Task: estimate the GGA-PBE result for elpasolite Cs2LiLaI6.
Answer: volume 46.8 A^3/atom

Task: estimate the r²SCAN result for Hf3Ti2Pt3C in P4/mmm.
Answer: mass density 13.86 g/cm^3, decomposition energy (negative if stable) 158 meV/atom, cohesive energy Ec 6.82 eV per atom and density of states at the Fermi energy 0.64 per eV per atom

Task: estimate the r²SCAN+rVV10 result for tetragonal KInS2 in I-42d, No. 122.
Answer: E_form -1.12 eV per atom

Task: estimate the r²SCAN result for monoclinic RaMnFe2O6 in Cm, No. 8.
Answer: mass density 5.56 g/cm^3, decomposition energy (negative if stable) 85 meV/atom and cohesive energy Ec 5.15 eV per atom

Task: estimate the r²SCAN+U result for cubic Ba2ScUO6 in Fm-3m, No. 225.
Answer: E_form -3.61 eV per atom

Task: estimate the r²SCAN result for MgCN2 in R-3m.
Answer: volume 10.8 A^3/atom

Task: estimate the r²SCAN+rVV10 result for V2SIBr in P2/m.
Answer: E_form -1.11 eV per atom

Task: estimate the r²SCAN+rVV10 result for monoclinic B2CN2 in Pm, No. 6.
Answer: volume 8.8 A^3/atom

When GdCl3 (P63/m) is measured, the saturation magnetisation is 0.845 T (maximum (low-temperature limit) value).
Task: estimate the r²SCAN result for orthorhombic gadolinium chloride (GdCl3) in Cmcm, No. 63.
Answer: max. atomic moment 6.96 μ_B, μ0M 0.80 T and energy advantage of parallel spin alignment over the best alternative arrangement 0.0 meV per magnetic atom

Task: estimate the AFQMC on cohesion (with the RPA's size correction) result for rhombohedral AgCuCl2 in R3m, No. 160.
Answer: atomisation energy per atom calculated with AFQMC 2.93 eV per atom and proportion of the cohesion energy arising from correlation effects 42 %

Task: estimate the r²SCAN+rVV10 result for monoclinic KAg3S2 in C2/m, No. 12.
Answer: mass density 5.46 g/cm^3, decomposition energy (negative if stable) 16 meV/atom and cohesive energy Ec 3.24 eV per atom

Q: What does r²SCAN give for HfPdGa in P-62m?
A: The modulus of rigidity is 70 GPa and the modulus of elasticity in tension is 184 GPa.